Computed values

formula & symmetry & case & functional & remark & result \\
\hline
CdAg₂SiTeSe₃ & Cm, monoclinic & point defect Zn(Si) & r2SCAN+rVV10, against HSE06's band edges & - & defect's acceptor level, above the valence-band top 0.03 eV; defect's deepest level, from the nearer band edge 0.55 eV \\
copper tin telluride CuSn₁₅Te₁₆ & R3m, rhombohedral & - & r2SCAN+rVV10 & - & bulk modulus 35 GPa \\
intermetallic TiAg₂₀Au₁₅ & Pmm2, orthorhombic & - & r²SCAN & the magnetic order is undecided & largest atomic moment 1.15 μB; magnetisation 0.03 T; size of the spin polarisation at Fermi level 10 % \\
OsSbTe & P21/c & - & r2SCAN+rVV10 & - & volume 22.3 Å³/atom \\
HgCu₂SiTe₂S₂ & C2, monoclinic & point defect Hᵢ & r2SCAN, against HSE06's band edges & - & defect's donor level, below the conduction-band bottom 0.38 eV; defect's deepest level, from the nearer band edge 0.38 eV; defect's acceptor level, above the valence-band top 0.63 eV; formation energy of interstitial H⁺ at the valence-band top 1.07 eV \\
yttrium indium oxide Y₃InO₆ & R3̄, rhombohedral & - & r2SCAN+rVV10 & - & bulk modulus 156 GPa \\
strontium silver zirconium sulfide Sr₂Ag₂ZrS₅ & C2/m, monoclinic & - & r2SCAN, harmonic & - & lowest optical phonon at Γ (negative if imaginary) by r2SCAN 18 cm⁻¹; highest phonon at Γ without the LO shift by r2SCAN 335 cm⁻¹; lowest phonon among the waves that double the cell (negative if imaginary) by r2SCAN 14 cm⁻¹; most imaginary phonon (negative, or 0 if there is none) by r2SCAN 0 cm⁻¹; top of the phonon spectrum by r2SCAN 350 cm⁻¹; mean phonon frequency by r2SCAN 159 cm⁻¹ \\
erbium indium selenide Er₂InSe & Cmcm, orthorhombic & - & r2SCAN+rVV10 & - & formation energy -1.30 eV/atom \\
GeNb₂O₆ & C2/c, monoclinic & point defect Zr(Nb) & the study of a defect (r2SCAN, along one configuration coordinate) & - & defect's Huang-Rhys factor 13.1; room-temperature width of the acceptor's emission band 0.59 eV \\
Pb₆GeO₈ & P6₃mc, hexagonal & - & HSE06 & - & calculated band gap 3.40 eV \\
monoclinic copper germanium sulphide & Cc, monoclinic & (010) surface & r²SCAN & on (010), next to Ge and S & barrier to splitting gaseous H2 in r2SCAN 0.937 eV; energy of H2's fragments side by side in r2SCAN -0.34 eV; transition-state energy for splitting H2 in r2SCAN 0.94 eV \\
intermetallic Sc₂In₃ & P4/m, tetragonal & - & r²SCAN & - & formation energy -0.48 eV/atom \\
vanadium gallium aluminum nitride V₄GaAlN₂ & P6̄m2, hexagonal & point defect Va(Ga)⁰ & r²SCAN & - & change of the net moment by a vacancy 0.08 μB \\
Al₈In₉Ag₁₈BO₃₆ & P3̄m1, trigonal & - & r2SCANh & - & net magnetic moment 0.00 μB/atom \\
Ba3MgTaNbO9 & P3m1 & - & r²SCAN & without LO-TO splitting & highest zone-center phonon frequency 802 cm-1 \\
ZrTa3C & Pnma & - & r²SCAN & - & net magnetic moment 0.00 μB/atom \\